DFT results

When bis(ethylbenzene)molybdenum adsorbed on a full inhibitor layer of pyridine (bound by pyridine → C5H4N* + ½ H2; 4.7 per nm²) on W(110) (clean surface) (1.48 nm² cell) is calculated with rev-vdW-DF2//r2SCAN+rVV10 (remark: not checked against measurements; a structure isn't fully relaxed), the molecular adsorption energy (negative if bound) is -0.65 eV.
When hexagonal CLu5Si3 (space group P63/mcm) (r2SCAN structure) is calculated with PBEsol, the ρλ along the a axis at constant λ is 41.2 ×10⁻¹⁶ Ω m², the c-axis ρ₀λ figure of merit in the constant-mean-free-path approximation is 13.9 ×10⁻¹⁶ Ω m² and the ρλ (constant λ, from direction-averaged σ) is 24.9 ×10⁻¹⁶ Ω m².
When a Zn atom (bonded to 4 O at 1.90 to 2.26 Å) in amorphous 1:1:2 indium-gallium-zinc oxide (defect-free, quenched sample 4) is calculated with r2SCAN with semicore states (remark: such values missed their lab check; a learned potential made the glass), the electric quadrupole interaction constant C_Q(⁶⁷Zn) is 39.7 MHz.
We ran r2SCAN+rVV10 on a freestanding (101)-oriented rutile TiO2 (P42/mnm) film 6 cation layers thick (in-plane lattice relaxed, with areas as cut, bare) (remark: not checked against measurements) and found that its average bond length of 2-fold coordinated surface O is 1.84 Å, its average Bader charge of surface O_2c is -1.10 e, its average bond length of 3-fold coordinated surface O is 2.01 Å and its average Bader charge of surface O_3c is -1.21 e.
When a pair of neutral Sc and La atoms in vacuum (lowest electronic state found, relative to the separate atoms) is calculated with scalar-relativistic Hartree-Fock (remark: not checked against measurements), the two-body interaction energy at 2.2 Å separation is 2.837 eV and the two-body interaction energy at 2.4 Å separation is 1.569 eV.
We ran r2SCAN-D4//ωB97X-D3(BJ) on the gas-phase dissociation TiPhCl3 → TiPhCl2 + Cl (remark: not checked against measurements) and found that its ΔE_diss(0 K) is 4.45 eV.
When the band of the rock of CH3 bonded to C (mixed with the twist of CH2 bonded to C and S; the higher in wavenumber of 2 such; one mode per cell) at the reacting site after the step EtSH → SEt* + H* (EtSH dissociates at a bond to H) on bare ruthenium (0001) substrate (1.0 nm² cell) is calculated with r2SCAN+rVV10 (remark: not checked against measurements; the product may have lower forms), the out-of-plane IR intensity per cell is 0.2 km/mol.
We ran r2SCAN+rVV10 on the reaction O-H* + O-Hf(OH)3* → (O)2Hf(OH)2* + H2O (condensation; following O-H* + HfCl4 → O-HfCl3* + HCl and then O-HfCl3* + H2O → O-HfCl2(OH)* + HCl and then O-HfCl2(OH)* + H2O → O-HfCl(OH)2* + HCl and then O-HfCl(OH)2* + H2O → O-Hf(OH)3* + HCl; the grafted Hf is bonded to two O and one OH of the surface) on hydroxylated m-HfO2(-111) (2.3 terminal OH nm⁻², 2.3 bridging OH nm⁻²) (1.31 nm² cell) (remark: not checked against measurements) and found that its energy of reaction to the separated products is 2.06 eV, its E_rxn, adsorbed final state, no desorption is 0.80 eV and its energy required to desorb the gaseous product is 1.26 eV.
We ran r2SCAN on Co on Zn's site in ZnInGaO4 (space group R3m) and found that its cobalt Bader net charge at a total defect charge of +2 is 1.77 e, its cobalt Bader net charge at a total defect charge of +1 is 1.64 e and its cobalt Bader net charge at a total defect charge of 0 is 1.32 e.
We ran harmonic transition-state theory on rev-vdW-DF2 on *AlH(CH3)2 → *AlH(CH3) + *CH3 on the Al-terminated (110) facet of Al3Ta (remark: this method missed its lab check on barriers) and found that its log10 of the forward rate constant in s⁻¹ at 200 °C is 8.1, its log10 of the forward rate constant in s⁻¹ at 300 °C is 9.0, its log10 of the forward rate constant in s⁻¹ at 400 °C is 9.6, its log₁₀(k_−1/s⁻¹), reverse step, per site with θ = 1 for each reacting adsorbate, T = 300 °C is 9.9 and its log10 of the probability of reaction per surface impingement from the gas at 300 °C is 0.0.
We ran transition-state theory on r2SCAN+rVV10 on a single Ir adatom at an A step (with a square microfacet), with Ta in every second site of its edge, of Ir(111) (remark: this method missed its lab check on barriers; the added element's arrangement is assumed; the prefactor is assumed, and may be tenfold off) and found that its step-edge exchange rate per path for adatom descent at 25 °C is 5700 s⁻¹, its step-edge exchange rate per path for adatom descent at 100 °C is 310000 s⁻¹, its step-edge exchange rate per path for adatom descent at 250 °C is 2.9e+07 s⁻¹ and its step-edge exchange rate per path for adatom descent at 400 °C is 3.6e+08 s⁻¹.
We ran RPBE + a wind-force scattering model on the jump of one matrix ruthenium atom into an adjacent vacant ruthenium site in orthorhombic Ru2Si (space group Pnma) (2.73 Å jump with fractional vector 0.15, 0, -0.35, from the 4c Ru site whose nearest neighbor is Si at 2.45 Å to the 4c Ru site whose nearest neighbor is Si at 2.44 Å) (remark: the same calculation in r2SCAN missed its lab check; the calculated sign isn't robust; its sign is often wrong in transition metals) and found that its electromigration wind-force coefficient K, Z*_wind × ρ, with j parallel to the jump vector (negative = force in the direction of electron flow) is -13 micro-ohm cm.
We ran PBEsol ΔSCF on HSE06 geometries on a Ga atom (bonded to 1 H at 1.56 Å and 3 As at 2.47 to 2.48 Å; 1.0 Å into the GaAs from the interface) in a stack of HfO2-on-GaAs heterostructure with (110) substrate orientation (remark: atoms' shifts narrowly missed their lab check; one small model of the interface) and found that its Ga 2p core-electron binding energy shift (ΔCEBE), with the GaAs interior average set to zero is -0.43 eV, its Ga 2p XPS shift (initial-state part, referenced to the average peak position inside the GaAs) is -0.53 eV and its core-hole screening contribution to the Ga 2p shift with respect to the average line in the interior of the GaAs is 0.10 eV.
We ran rev-vdW-DF2 on adsorbed CH3CC on Al-terminated Al3Ti(110) and found that its Bader charge on the adsorbate (net) is -2.81 e, its work function change upon adsorption at one adsorbate per 1.4 nm² is -0.17 eV and its highest adsorbate normal-mode frequency (harmonic approximation) is 2971 cm⁻¹.
We ran HSE06-D3//r2SCAN+rVV10 on CH4 on Cl-terminated Si(111), all top-layer Si dangling bonds capped by Cl (coverage 0.87 per nm², intact) (remark: not checked against measurements) and found that its adsorption energy, negative when adsorption is favourable is -0.11 eV.
When Ge on Zr's site next to a vacancy of O in monoclinic ZrO2 (space group P21/c) (charge 0, on the O site with 3 Zr at 2.05 to 2.16 Å, atom: O with 1 Ge at 1.97 Å and 2 Zr at 2.03 to 2.06 Å, 2.0 Å from the defect) is calculated with PBEsol ΔSCF on r2SCAN geometries (remark: such values missed their lab check), the O 1s XPS chemical shift vs. the equivalent site in the defect-free crystal is 0.14 eV and the O 1s core-level binding energy shift relative to the average over O sites in the perfect crystal is -0.08 eV.